First-principles data

Formula  Space group  Case  Method  Electron affinity χ [eV]
Pb3S2Se  P-3m1, No. 164  (11-20) facet, t_film = 4.2 Å  BLYP  2.9